* wurtzite ZnO(0001) capacitor with Mo-terminated MoN(0001) electrodes under short-circuit boundary conditions, 8 cation planes thick, NiAs-type MoN strained to fit the film, single domain: r²SCAN+rVV10 (remark: not checked against measurements; an interface reacted) out-of-plane strain ε33 at the film's midplane (reference: bulk at the same in-plane lattice) 0.1 %
* MoSi2(110)/w-ZnO(0001)/MoSi2(110) heterostructure under short-circuit boundary conditions, 8 cation planes thick, tetragonal MoSi2 strained into registry with the film, abrupt monodomain: r²SCAN+rVV10 (remark: not checked against measurements; the electrode is strained by up to 5.6%) out-of-plane strain ε33 at the film's midplane (reference: bulk at the same in-plane lattice) 0.2 %
* short-circuited TiN(111)/Al0.67Sc0.33N(0001)/TiN(111) capacitor with a wurtzite film and Ti-terminated electrodes, 8 cation planes thick, ordered alloy with zigzag chains of the rarer cation, rock-salt TiN strained to fit the film, abrupt single-domain model, with 1 N removed and 1 O added for each outermost cation at its top interface, polarized toward the top interface: r²SCAN+rVV10 (remark: not checked against measurements; the electrode is strained by up to 5.6%) out-of-plane strain ε33 at the film's midplane (reference: bulk at the same in-plane lattice) -0.3 %
* a shorted capacitor of tetragonal (P4mm) BaTiO3 (001) between Cr(001) electrodes, 16 cation planes thick, ending in TiO2 below and BaO above, bcc Cr strained to fit the film, abrupt single-domain model, polarized away from the top interface: r²SCAN+rVV10 (remark: not checked against measurements) out-of-plane strain ε33 at the film's midplane (reference: bulk at the same in-plane lattice) 0.1 %, mean out-of-plane polar cation–anion off-centring in the bulk material 0.14 Å
* shorted capacitor of wurtzite Al0.67Sc0.33N (0001) on Pt(111) and under Nb-ended NbN(111), 8 cation planes thick, ordered alloy with zigzag chains of the rarer cation, fcc Pt and rock-salt NbN strained to fit the film, abrupt single-domain model, polarized toward the top interface: r²SCAN+rVV10 (remark: not checked against measurements; the top electrode is strained by up to 5.0%) out-of-plane strain ε33 at the film's midplane (reference: bulk at the same in-plane lattice) -1.2 %